ZrTa2C3 in P-3m1, (10-10) surface, 5.5 Å film / DFT (PBEsol) / E_surf 4.02 J/m²
TiHfO4 (100) surface in C2/m, 10.1 Å film / MACE-MPA-0 (machine-learned potential) / E_surf 0.89 J/m²